DFT results

GaAl₂P₃ (space group Imm2, no. 44), (001) biaxial strain, ε = +3%
functional: GFN1-xTB (tight binding)
E_strain: 11.77 meV/atom
average in-plane normal stress (+ tensile, − compressive): 2.787 GPa

HfRuIrAl (space group F4̄3m, no. 216), +1% uniaxial deformation along [111]
functional: MACE-MPA-0 (machine-learned potential)
E_strain: 1.418 meV/atom
stress along the uniaxial loading direction (positive for tension): 2.910 GPa

HfSn₄S₆Se₄ (space group P3m1, no. 156), (0001) biaxial strain, ε = +0.75%
functional: r2SCAN+D3(BJ)-ATM
E_strain: 1.272 meV/atom
average in-plane normal stress (+ tensile, − compressive): 1.104 GPa

ZrS₂ (space group R3̄m, no. 166), (0001) biaxial strain, ε = +1%
functional: PET-OMAD-S+D3(BJ) (machine-learned potential)
E_strain: 1.948 meV/atom
average in-plane normal stress (+ tensile, − compressive): 1.506 GPa

Na₂TlInF₆ (space group R3, no. 146), shear strain of +3% between the [0001] and [112̄0] directions
functional: r2SCAN
E_strain: 0.585 meV/atom
shear stress σ_s: 0.390 GPa

SrCu₂O₂ (space group I4₁/amd, no. 141), -1% uniaxial deformation along [001]
functional: r2SCAN
E_strain: 0.637 meV/atom
stress along the uniaxial loading direction (positive for tension): -1.404 GPa

Al₂PAs (space group P4̄m2, no. 115), (110)-plane biaxial strain: -3%, cell clamped out of plane
functional: PBEsol+D3
E_strain: 23.53 meV/atom
average in-plane normal stress (+ tensile, − compressive): -6.201 GPa

Ga3AlNAs3 (space group Pm), +1% biaxial strain in the (001) plane
functional: MACE-MPA-0+D3(BJ) (machine-learned potential)
E_strain: 1.525 meV/atom
average in-plane normal stress (+ tensile, − compressive): 1.269 GPa

Co3PtN (space group Pm-3m), +1% biaxial strain in the (001) plane
functional: SevenNet-0 (machine-learned potential)
E_strain: 2.493 meV/atom
average in-plane normal stress (+ tensile, − compressive): 3.706 GPa

Zn₂AlBiO₆ (space group R3, no. 146), (112̄0) biaxial strain, ε = -2%
functional: PET-OMat-S (machine-learned potential)
E_strain: 6.960 meV/atom
average in-plane normal stress (+ tensile, − compressive): -5.087 GPa

SrAg₂PbCl₆ (space group R3̄, no. 148), -1.5% uniaxial deformation along [11̄00]
functional: PBEsol
E_strain: 0.341 meV/atom
stress along the uniaxial loading direction (positive for tension): -0.259 GPa

HfO₂ (space group P4₂/nmc, no. 137), (001) biaxial strain, ε = -1.2%
functional: BEEF-vdW
E_strain: 6.124 meV/atom
average in-plane normal stress (+ tensile, − compressive): -6.932 GPa

WCo₃Al₂ (space group P4/mmm, no. 123), (001) biaxial strain, ε = +1.5%
functional: PET-OMat-S (machine-learned potential)
E_strain: 5.082 meV/atom
average in-plane normal stress (+ tensile, − compressive): 4.405 GPa

InGaPAs (space group R3m, no. 160), (0001) biaxial strain, ε = -4.5%
functional: rev-vdW-DF2
E_strain: 44.84 meV/atom
average in-plane normal stress (+ tensile, − compressive): -6.872 GPa

AcZn₂PN₄ (space group I4̄2m, no. 121), (100) biaxial strain, ε = +1.5%
functional: PET-MAD-S 1.6+D3(BJ) (machine-learned potential)
E_strain: 3.881 meV/atom
average in-plane normal stress (+ tensile, − compressive): 3.297 GPa

Sn₂O₃ (space group C2/m, no. 12), (001) biaxial strain, ε = -2%
functional: r2SCAN+D3(BJ)
E_strain: 5.275 meV/atom
average in-plane normal stress (+ tensile, − compressive): -2.791 GPa

Cs₂Cu₂Cl₂IBr (space group Amm2, no. 38), ε = +4.5% along [001], all other strain components zero
functional: r2SCAN
E_strain: 4.835 meV/atom
stress along the uniaxial loading direction (positive for tension): 0.983 GPa

CuAu-type CuInS₂, (110)-plane biaxial strain: +3%, cell clamped out of plane
functional: PBEsol
E_strain: 17.55 meV/atom
average in-plane normal stress (+ tensile, − compressive): 4.229 GPa

PtNi3O6 (space group R3), +3% biaxial strain in the (0001) plane, other dimensions held
functional: MACE-MPA-0 (machine-learned potential)
E_strain: 17.96 meV/atom
average in-plane normal stress (+ tensile, − compressive): 8.837 GPa

Pd₄S (space group P4̄2₁c, no. 114), ε = +2% along [110], all other strain components zero
functional: SevenNet-l3i5 (machine-learned potential)
E_strain: 3.456 meV/atom
stress along the uniaxial loading direction (positive for tension): 3.508 GPa

Mg₂Zn₂SeTe₃ (space group P4̄m2, no. 115), shear strain of +2.25% between the [100] and [001] directions
functional: OFR2
E_strain: 0.927 meV/atom
shear stress σ_s: 0.473 GPa

MgO2 (space group Pa-3), -1% biaxial strain in the (001) plane
functional: MACE-MPA-0 (machine-learned potential)
E_strain: 1.288 meV/atom
average in-plane normal stress (+ tensile, − compressive): -2.113 GPa

IrAg₂CuAl₄ (space group P3m1, no. 156), -1.6% uniaxial deformation along [112̄0]
functional: PET-MAD-S 1.6 (machine-learned potential)
E_strain: 1.723 meV/atom
stress along the uniaxial loading direction (positive for tension): -2.178 GPa

Mg₅ZnO₆ (space group R32, no. 155), (0001) biaxial strain, ε = -0.5%
functional: WC
E_strain: 0.456 meV/atom
average in-plane normal stress (+ tensile, − compressive): -1.295 GPa

N (space group C2/c), -1% uniaxial strain along [001]
functional: PET-OMAD-S+D3(BJ) (machine-learned potential)
remark: doubtful: it relaxed to a cell whose proportions differ from the given one's by over 8%
E_strain: -0.081 meV/atom
stress along the uniaxial loading direction (positive for tension): -0.008 GPa

LiSnAs (space group R3̄m, no. 166), (101̄0) biaxial strain, ε = -3%
functional: SOGGA
E_strain: 11.11 meV/atom
average in-plane normal stress (+ tensile, − compressive): -2.752 GPa

Zn4OTe3 (space group P-43m), -1.5% biaxial strain in the (001) plane
functional: PBEsol
E_strain: 1.628 meV/atom
average in-plane normal stress (+ tensile, − compressive): -0.888 GPa

MgHg₂Zn₃Te₆ (space group P3m1, no. 156), -3.6% uniaxial deformation along [0001]
functional: BLYP+U
E_strain: 8.256 meV/atom
stress along the uniaxial loading direction (positive for tension): -2.095 GPa

AlN, (112̄0) biaxial strain, ε = -2.25%
functional: revTPSS
E_strain: 13.05 meV/atom
average in-plane normal stress (+ tensile, − compressive): -8.675 GPa

hexagonal-diamond Ge (space group P6₃/mmc, no. 194), shear strain of +3% between the [0001] and [112̄0] directions
functional: LDA
E_strain: 2.527 meV/atom
shear stress σ_s: 1.220 GPa

InAlN₂ (space group Pmn2₁, no. 31), -0.8% uniaxial deformation along [010]
functional: r2SCAN
E_strain: 0.636 meV/atom
stress along the uniaxial loading direction (positive for tension): -2.022 GPa

MgZn2O3 (space group P3m1), +3% biaxial strain in the (0001) plane
functional: rigid-ion Morse (force field)
E_strain: 15.37 meV/atom
average in-plane normal stress (+ tensile, − compressive): 6.760 GPa